When a neutral Sb vacancy in RbSbO2 in C2/c (32-atom cell) is calculated with DFT (LDA), the net spin moment of the cell is 1 μB and the largest spin moment on one atom is 0.394 μB.

When a neutral vacant Li site (VLi) (site 2 of 3) in Li3RuO4 in P2/c (32-atom simulation cell) is calculated with DFT-r2SCAN, the net spin moment of the cell is 1 μB and the largest spin moment on one atom is 1.618 μB.

When a Gd-on-Ba substitution (GdBa) in scheelite-type BaWO4 in I4_1/a (1 out of 4) is calculated with LDA+U (remark: doubtful), the net spin moment of the cell is 6.707 μB and the largest spin moment on one atom is 6.865 μB.

When Ag substituting for Mn in MnO in R-3m (under -3.6% of biaxial strain in the (0001) plane, 1 in 14) is calculated with DFT (LDA), the net spin moment of the cell is 4 μB and the largest spin moment on one atom is 4.569 μB.

When Cd substituting for In in InGaAlN3 in Cc (1 in 6) is calculated with DFT-PBEsol (remark: doubtful: the moment doesn't fit the electron count, so bands are partly filled on this k-mesh), the net spin moment of the cell is 0.778 μB and the largest spin moment on one atom is 0.114 μB.